Simulation summary

Task: estimate the r2SCAN+D3(BJ) result for a neutral Cu vacancy (9-fold site) in Cu2Te [C2/m] (24-atom cell, Te-rich).
Answer: energy of formation 0.20 eV

Task: estimate the HSE06+D3(BJ) result for neutral F in an interstitial position in AsS (arsenic monosulfide) [C2/m] (As-rich case, periodic cell with 36 atoms) (remark: doubtful: it includes the strain energy of another functional's geometry).
Answer: energy of formation -2.14 eV